Calculated properties

[r²SCAN+rVV10] 4-cation-layer (10-10) free-standing slab of La2O3 in the hexagonal P-3m1 phase, Miller indices referred to a 3.9 × 3.9 × 6.1 Å cell, 2×1 surface cell, 2 H2O adsorbed per 48 Å² cell on each surface (remark: not checked against measurements): surface stress f along the 7.86 Å cell axis (f > 0 for tension) = 1.81 N/m, surface stress σs perpendicular to the 7.86 Å cell vector (negative if compressive) = -0.25 N/m, magnitude of the surface stress fxy (x along the 7.86 Å cell edge) = 0.06 N/m